Computed values

Calculations on TaCoSi (space group F-43m) with DFT-r2SCAN yield a crystal density of 10.18 g cm⁻³, a formation energy ΔE<sub>cp</sub> relative to the most competing phases of 63 meV/atom and an atomization energy per atom of 6.40 eV per atom.
Calculations on BiAsO<sub>4</sub> (space group P2<sub>1</sub>/m) with r2SCAN+rVV10 yield a crystal density of 6.67 g cm⁻³, a formation energy ΔE<sub>cp</sub> relative to the most competing phases of 29 meV/atom and an atomization energy per atom of 4.31 eV per atom. Measurements on BiAsO4 (monoclinic, P21/c) find a density of 7.14 g/cm³ (298 K).
With r2SCAN+rVV10, we obtain for Ba<sub>2</sub>AuAs (space group Cmcm) a crystal density of 6.23 g cm⁻³, a formation energy ΔE<sub>cp</sub> relative to the most competing phases of 141 meV/atom, an atomization energy per atom of 3.84 eV per atom and a DOS at the Fermi level of 0.43 per eV per atom.
With DFT-r2SCAN, we obtain for CaLaBC<sub>2</sub> (space group I4mm) a crystal density of 4.28 g cm⁻³, a formation energy ΔE<sub>cp</sub> relative to the most competing phases of 49 meV/atom and an atomization energy per atom of 5.82 eV per atom.
With r2SCAN+U, we obtain for WBO<sub>4</sub> (space group I4<sub>1</sub>/amd) a crystal density of 8.05 g cm⁻³ and a formation energy ΔE<sub>cp</sub> relative to the most competing phases of 27 meV/atom.
With r2SCAN+rVV10, we obtain for Hg2CdSeS2 (space group Cmc21) a crystal density of 6.86 g cm⁻³, a formation energy ΔE<sub>cp</sub> relative to the most competing phases of 43 meV/atom and an atomization energy per atom of 2.33 eV per atom.
With DFT-r2SCAN, we obtain for KBaNb₂O₆ (space group Fm3̄m) a crystal density of 5.73 g cm⁻³, a formation energy ΔE<sub>cp</sub> relative to the most competing phases of -3 meV/atom, an atomization energy per atom of 6.26 eV per atom and a DOS at the Fermi level of 0.19 per eV per atom.
Calculations on Ir<sub>7</sub>Si (space group P4/mmm) with DFT-r2SCAN yield a crystal density of 20.39 g cm⁻³, an atomization energy per atom of 6.87 eV per atom and a DOS at the Fermi level of 0.882 per eV per atom.
Calculations on Hf<sub>5</sub>Si<sub>3</sub> (space group I4/mcm) with DFT-PBEsol yield a crystal density of 11.34 g cm⁻³, a formation energy ΔE<sub>cp</sub> relative to the most competing phases of 68 meV/atom and a DOS at the Fermi level of 0.94 per eV per atom. Experimentally, Hf5Si3 (D8_8 hexagonal, P63/mcm) has a density of 10.8 g/cm³ (calculated from lattice constants).
With r2SCAN+U, we obtain for columbite-type NiV<sub>2</sub>O<sub>6</sub> a crystal density of 4.81 g cm⁻³ and a formation energy ΔE<sub>cp</sub> relative to the most competing phases of 7 meV/atom.
Calculations on In<sub>2</sub>SnS<sub>4</sub> (space group Fd-3m) with DFT-r2SCAN yield a crystal density of 4.40 g cm⁻³, a formation energy ΔE<sub>cp</sub> relative to the most competing phases of 106 meV/atom and an atomization energy per atom of 3.42 eV per atom. When In11Sn5.5S22 (alloy) is measured, the density is 4.98 g/cm³ (single crystal, experimental density).
Calculations on LiO<sub>2</sub> (space group R-3m) with DFT (LDA) yield a crystal density of 2.60 g cm⁻³, a formation energy ΔE<sub>cp</sub> relative to the most competing phases of 12 meV/atom and a DOS at the Fermi level of 0.31 per eV per atom.